DFT results

Compound; Space group; Method; Density [g/cm³]; Energy above competing phases [meV/atom]; Cohesive energy [eV/atom]; States at Fermi level [per eV per atom]
trigonal Zr5TiN6 (zirconium titanium nitride); P-3m1, #164; r2SCAN; 6.99; 39; 7.06; 0.34